DFT results

silicon carbide (#186), glide on (0001) with slip vector 1/3[1-100], 6H polytype, glide-set slip, εxx = εyy = +2% (x, y in the slip plane, tension positive) by HSE06 on r2SCAN geometries (remark: not checked against measurements) -> unstable stacking fault energy (relaxed only along the normal) 2834 mJ/m², fault energy after the whole slip (relaxed only along the normal) 1.8 mJ/m²
exchange reaction SiH3N(CH3)2(g) + SiH2Cl2(g) → SiH3Cl(g) + SiH2ClN(CH3)2(g) by transition-state theory with Eckart tunneling on CCSD(T)//ωB97X-D3(BJ) (remark: not checked against measurements) -> log10 of the rate constant in cm³ molecule⁻¹ s⁻¹ (100 °C, high-pressure limit) -22.2, log10 of the rate constant in cm³ molecule⁻¹ s⁻¹ (200 °C, high-pressure limit) -20.9, log10 of the rate constant in cm³ molecule⁻¹ s⁻¹ (300 °C, high-pressure limit) -20.0, log10 of the rate constant in cm³ molecule⁻¹ s⁻¹ (400 °C, high-pressure limit) -19.3
amorphous In-Zn-O with In:Zn = 1:3, Zn atom (bonded to 4 O; 2.68 Å from the defect) at interstitial H (charge +1; as a hydroxyl; nearest metals Zn at 2.5 Å, Zn at 2.5 Å, Zn at 2.6 Å, Zn at 2.6 Å and Zn at 2.6 Å) by HSE06 on r2SCAN geometries (remark: such values missed their lab check; a learned potential made the glass; includes a lasting rearrangement of the glass) -> quadrupole coupling C_Q of ⁶⁷Zn 18.7 MHz
AlN(10-10) with each topmost Al capped by one NH2 and each topmost N by one H, etch step *Al + *NH2 + HF(g) + H2O(g) → *Al-F + H2O(g) + NH3(g) (HF turning NH2 into NH3, with H2O as the proton's relay), lateral cell size: 0.93 nm² by r2SCAN+rVV10 -> change in the cell's outward dipole (after the step, with any gaseous product gone, from the surface before the step) -0.14 e Å
gaseous SnMe2F2, name: difluorodimethyltin by ωB97M-V//ωB97X-D3(BJ) -> C 2p share of the orbital emptied by vertical ionization 65 %, F 2p share of the orbital emptied by vertical ionization 14 %, Sn 5p share of the orbital emptied by vertical ionization 11 %, H 1s share of the orbital emptied by vertical ionization 5 %, root-mean-square radius of the orbital emptied by vertical ionization 2.1 Å
surface reaction CHNH2_ads → NH2_ads + CH_ads over Ir(111) by RPBE//rev-vdW-DF2 (remark: not checked against measurements) -> reaction energy (each species adsorbed separately) -0.25 eV
AlPd5I2 (#139), DFT-r2SCAN optimised crystal structure by LAK + Boltzmann transport with a constant mean free path (remark: the same calculation in r2SCAN missed its lab check; without dispersion, so weakly bound layers or chains may lie too far apart; so anisotropic that a polycrystal's value can lie far from the mean) -> ordinary weak-field Hall coefficient at 295 K (negative if electron-like) (field along a) -3.19 ×10⁻¹⁰ m³/C, ordinary weak-field Hall coefficient at 295 K (negative if electron-like) (field along c) -4.06 ×10⁻¹⁰ m³/C, ordinary weak-field Hall coefficient at 295 K (negative if electron-like) (averaged over directions) -3.48 ×10⁻¹⁰ m³/C
aminated monoclinic HfO2(001) with 3.8 × 10¹⁴ cm⁻² bridging NH2 and 3.8 × 10¹⁴ cm⁻² bridging OH, aniline adsorbed, 1.06 nm² periodic slab model by r2SCAN+rVV10 (remark: not checked against measurements; the slab has a lower form) -> molecular adsorption energy (negative if bound) -1.02 eV
polar orthorhombic (Pca21) Hf0.5Zr0.5O2 with Zn on 3.12% of the cation sites and compensating vacancies on 1.56% of the O sites, film orientation (001), 0% biaxial strain, Zr16Hf15ZnO63 simulation cell, one quasi-random structure by r2SCAN+rVV10 -> density 8.065 g/cm³, effective polar phonon frequency 305 cm-1
the gas-phase dissociative ionization e⁻ + MoBr2(CO)3 → MoBr(CO)3 + Br⁺ + 2 e⁻ by B2GP-PLYP-D3(BJ)//ωB97X-D3(BJ) (remark: not checked against measurements; a ground state's spin is unsure) -> thermochemical threshold energy at 0 K 14.30 eV
molybdenum disilicide (#139), self-supporting film (orientation (110), thickness 1.81 nm), 8-atomic-layer slab, ordered H adsorption on the top side at a coverage of 5.6 × 10¹⁴ atoms/cm² by PBEsol on rescaled r2SCAN geometries (remark: not checked against measurements) -> adsorption energy per H atom (against ½ H2, negative if bound, without zero-point energy) -0.39 eV
amorphous indium gallium zinc oxide with an atomic ratio of In:Ga:Zn = 1:3:2, 36 Ga atoms, defect-free, melt-quenched sample 7 by r2SCAN with semicore states (remark: such values missed their lab check; a learned potential made the glass) -> mean size of the quadrupole coupling C_Q of ⁷¹Ga (over all) 15.6 MHz, mean size of the quadrupole coupling C_Q of ⁷¹Ga (over the 28 bonded to 4 O) 15.9 MHz, mean size of the quadrupole coupling C_Q of ⁷¹Ga (over the 8 bonded to 5 O) 14.7 MHz
α-Al2O3 (R-3c), interstitial Au, net spin 1 μB at charge 0 and 0 μB at charge -1 by HISS (remark: one charge is never the lowest (negative U); one vibration describes it poorly; such barriers missed their lab check, and real ones can be far lower) -> classical capture barrier from the configuration-coordinate curves (electron capture at charge 0) 1.20 eV, Marcus capture barrier (electron capture at charge 0) 0.33 eV
PdMgY (#189), DFT-r2SCAN optimised crystal structure by r2SCAN with spin–orbit coupling + Boltzmann transport with a constant mean free path (remark: the same calculation in r2SCAN missed its lab check; the mean Hall coefficient's sign depends on the scattering that is assumed; so anisotropic that a polycrystal's value can lie far from the mean) -> ordinary weak-field Hall coefficient at 295 K (negative if electron-like) (field along a) -0.889 ×10⁻¹⁰ m³/C, ordinary weak-field Hall coefficient at 295 K (negative if electron-like) (field along c) 1.41 ×10⁻¹⁰ m³/C, ordinary weak-field Hall coefficient at 295 K (negative if electron-like) (averaged over directions) -0.122 ×10⁻¹⁰ m³/C
single Zn atom on freestanding monolayer 1H-WSe2 with a V_W defect by RPBE on r2SCAN+rVV10 geometries (remark: the same calculation in r2SCAN+rVV10 missed its lab check) -> binding energy (at its deepest site, against the free atom, positive if bound) 1.73 eV, energy relative to an adatom on the pristine sheet (at its deepest site) -1.85 eV
gaseous Li(OAc), name: (acetato)lithium by PBE0-D3(BJ)//ωB97X-D3(BJ) (remark: not checked against measurements) -> vertical ionization energy 9.86 eV, adiabatic ionization energy 8.94 eV
F2 adsorbed on hydroxylated rutile SnO2(110), with 4.7 terminal OH and 4.7 bridging OH per nm², coverage 0.78 per nm², reacted: split into OHF (with OH from the surface, unbound) and F (on Sn), 1 F-F bond opened by RPBE-D3//r2SCAN+rVV10 (remark: not checked against measurements; depends on the slab's thickness; other products may be lower) -> reactive adsorption energy from the gas (negative if exothermic) -1.76 eV
amorphous Si3N4 with 4.3 NH2 and 4.3 NH per nm², C atom (in C9H10O2Ru; bonded to 2 H, C and Ru) of reacted RuCpEt(CO)2 (inserted into a surface Si-N bond), coverage 0.86 per nm² by r2SCAN on r2SCAN+rVV10 geometries (remark: one small patch, and a learned potential made the glass; the surface is metastable, as it has a lower form; other products may be lower) -> Bader charge of C (ground state) -0.06 e, Bader charge of C (with the core hole, counting its charge) -1.03 e, adsorbate's gain of Bader electrons with the core hole (which overstates the charge transfer) 0.14
a-InGaZnO4 (low density, 5.53 g/cc), Ga atom (bonded to 4 O; 3.74 Å from the defect) at an O vacancy holding one H (charge +1; as H on metal; the missing O was bonded to 1 In, 1 Ga and 1 Zn; nearest metals Ga at 1.7 Å, Zn at 2.0 Å, In at 2.3 Å, Ga at 2.8 Å and Ga at 3.3 Å) by LAK on r2SCAN geometries (remark: such values missed their lab check; a learned potential made the glass; includes a lasting rearrangement of the glass) -> quadrupole coupling C_Q of ⁷¹Ga 18.5 MHz
amorphous SiO2 with 4.1 OH per 100 Å² of surface, reaction O-H* + Ru(acac)2(CO)2 → O-Ru(acac)(CO)2* + Hacac (Ru(acac)2(CO)2 = bis(acetylacetonato)dicarbonylruthenium), surface cell area 1.45 nm², p = 10 Pa by transition-state theory on HSE06-D3(BJ)//r2SCAN+rVV10 (remark: r2SCAN+rVV10 missed its lab check on sticking probabilities; an approximate top, which may be no true saddle; crowded by its periodic images; one patch of a glass that a learned potential made; the product can fall back, so it assumes a further step that takes 1 s; the saddle may be that of another motion; the slab has a lower form) -> log10 of the net rate per site in s⁻¹, ignoring competing reactions (150 °C) -6.4, log10 of the net rate per site in s⁻¹, ignoring competing reactions (250 °C) -5.8, log10 of the net rate per site in s⁻¹, ignoring competing reactions (350 °C) -4.6, log10 of the net rate per site in s⁻¹, ignoring competing reactions (450 °C) -3.8
amorphous indium gallium zinc oxide with an atomic ratio of In:Ga:Zn = 4:1:1, O atom (bonded to 1 In and 2 Ga at 1.87 to 2.05 Å), defect-free, melt-quenched sample 3 by r2SCAN meta-GGA (remark: such values missed their lab check; a learned potential made the glass) -> quadrupole coupling C_Q of ¹⁷O 4.68 MHz, field-gradient asymmetry η 0.41
cobalt (#225), tungsten on a lattice site by RPBE (remark: this method missed its lab check) -> relaxation volume 4.0 Å³, slope of the formation energy with tensile biaxial strain in the (111) plane -69 meV/%, slope of the formation energy with tensile strain under uniaxial stress along [100] -13 meV/%
ilmenite phase of LaScO3, fully relaxed by DFT (PBEsol) (remark: not checked against measurements; the ilmenite-type cell's phonons weren't tested) -> energy relative to the perovskite phase 664.4 meV per formula unit
gaseous MoClBr2, name: dibromochloromolybdenum by binary-encounter-Bethe (BEB) theory on Hartree-Fock orbitals with an ωB97M-V threshold (remark: not checked against measurements; Hartree-Fock's electronic state may differ from DFT's) -> total electron-impact ionization cross section at 70 eV 14.6 Å², total electron-impact ionization cross section at 100 eV 14.0 Å², total electron-impact ionization cross section at 200 eV 10.8 Å², total electron-impact ionization cross section at 500 eV 6.22 Å², total electron-impact ionization cross section at 1000 eV 3.74 Å²